Compound, System, Functional, Remark, Minimum hydrogen ion kinetic energy to reach the recoil threshold for any stable defect [eV], Minimum helium ion kinetic energy to reach the recoil threshold for any stable defect [eV], Minimum boron ion kinetic energy to reach the recoil threshold for any stable defect [eV], Minimum fluorine ion kinetic energy to reach the recoil threshold for any stable defect [eV], Minimum argon ion kinetic energy to reach the recoil threshold for any stable defect [eV], Minimum arsenic ion kinetic energy to reach the recoil threshold for any stable defect [eV]
Sb2Te3, "recoiling Te atom, tetradymite structure, bonded to 3 Sb, 140-atom cell at 0 K, at r2SCAN+rVV10's lattice, kicked along [-0.48 1 -0.52 -0.01], 46° from pointing at a bonded neighbour, on a line that passes 0.2 Å from the Te atom 4.3 Å ahead", r²SCAN molecular dynamics, not checked against measurements; from the kinematics of one head-on collision with a free atom, 440, 116, 47.6, 30.4, 18.9, 14.7
MoS2, "recoiling Mo atom, 2H polytype, bonded to 6 S, 150-atom cell at 0 K, at r2SCAN+rVV10's lattice, kicked along [1 -0.71 -0.29 -0.73], 24° from pointing at a bonded neighbour, on a line that passes 1.0 Å from the S atom 2.2 Å ahead", r²SCAN molecular dynamics, not checked against measurements; from the kinematics of one head-on collision with a free atom, 479, 128, 54.1, 35.7, 23.7, 20.0